Within PBEsol on HSE06 geometries, a Tc dopant on a Zr site (Tc_Zr) in baddeleyite (ZrO2) (charge -1, spin 1, about C1 symmetry, nucleus: Zr with 7 O at 2.05 to 2.27 Å, 3.18 Å from the atom with the most spin) (remark: not checked against measurements) is found to have a C_Q(⁹¹Zr) of -18.8 MHz.
A H–Sc defect pair (H_i–Sc_Hf) in HfZrO4 (No. 7) (polar orthorhombic phase, Hf and Zr in alternate (001) planes, charge +1, spin 1/2, about C1 symmetry, nucleus: Zr with 7 O at 2.02 to 2.28 Å, 2.28 Å from the atom with the most spin) was studied in HSE06, where its C_Q(⁹¹Zr) equals -35.7 MHz, its η_Q equals 0.30, its site spin magnetisation (Voronoi-cell integration) equals -0.009 electrons, its s-orbital spin population in the atom's PAW sphere equals -0.002 electrons and its N_d↑ − N_d↓ in the atom's PAW sphere equals -0.007 electrons.